First-principles data

[PBEsol] α-cristobalite SiO2(101) with 4.9 single silanols per nm², band of the Si-O stretch of O bonded to Hf and Si (mixed with the Hf-O stretch of O bonded to Hf and Si; one mode per cell) at the reacting site after the step O-HfCl(OH)2* + H2O → O-Hf(OH)3* + HCl (earlier: HfCl4 binds at O-H and loses Cl as HCl, then H2O replaces the grafted group's Cl with OH, releasing HCl (twice)), 1.6 nm² cell (remark: the product may have lower forms): average bond length for the stretching mode = 1.619 angstrom
[PBEsol] amorphous InGaZnO4 with a surface OH density of 6.9 nm⁻², band of the symmetric C-H stretch of CH3 bonded to C (3 modes per cell) at the reacting site before the step O-H* + O-SiH2(NHtBu)* → (O)2SiH2* + tBuNH2 (earlier: SiH2(NHtBu)2 binds at O-H and loses NHtBu as tBuNH2), 1.2 nm² cell (remark: one small patch, and a learned potential made the glass): average bond length for the stretching mode = 1.105 angstrom